First-principles data

r2SCAN meta-GGA run on low-density a-InGaZnO4 model with ρ = 4.75 g·cm⁻³, In atom (neighbours O at 2.12, 2.16, 2.18 and 2.31 Å; nearest metal Ga at 3.01 Å; 2.99 Å from the defect) with the most spin in its sphere at an O vacancy holding one H (charge 0; as H on metal; the missing O was bonded to 3 In; nearest metals In at 2.3 Å, In at 2.3 Å, In at 3.0 Å, Zn at 3.2 Å and Ga at 3.2 Å) (remark: a learned potential made the glass; this form is never the stable one in HSE06) finished: site-projected s spin magnetisation (PAW sphere) = 0.171 electrons, np↑ − np↓ within the atomic PAW sphere = 0.078 electrons, spin-up minus spin-down d occupation in the atom's PAW sphere = 0.001 electrons